Calculated properties

[r²SCAN] Cr3 In2 O12 (01-12) (space group #148), NSP calculation (remark: may be polar): surface energy per unit area = 0.78 J/m^2
[r2SCAN+rVV10] Ir1 Sb1 Zr1 (110) (space group #216): surface energy per unit area = 2.01 J/m^2
[r²SCAN] LaTh2NbO8 (space group I-42m), (103) surface: surface energy per unit area = 1.26 J/m^2
[r²SCAN] B6 Be1 C1 (31-1) (space group #12): surface energy per unit area = 2.74 J/m^2
[r2SCAN+rVV10] Cu3 Sb1 Te4 (112) (space group #121): surface energy per unit area = 0.42 J/m^2
[r²SCAN] TiVO4 (space group Pma2), (100) surface: surface energy per unit area = 0.61 J/m^2
[r²SCAN] Se2 Si1 (001) (space group #33): surface energy per unit area = 0.22 J/m^2
[r²SCAN] Hf8C3N4 (space group C2/m), (010) surface: surface energy per unit area = 1.80 J/m^2